Crystal, Case, Theory, Remark, Conductivity effective mass of the undoped host with the same number of holes in the rigid-band model [m₀], Unscreened plasma energy of the undoped host in the rigid-band approximation at the same hole concentration [eV]
3C-SiC (F-43m) with Be on 6.25% of the Si sites (3.0×10²¹ cm⁻³), "periodic array of neutral dopants, at the undoped r2SCAN lattice, site symmetry -43m, no spin-orbit coupling", LAK on r2SCAN geometries, "the same calculation in HSE06 missed its lab check; another form is close in energy, and other methods may prefer it", 0.768, 3.30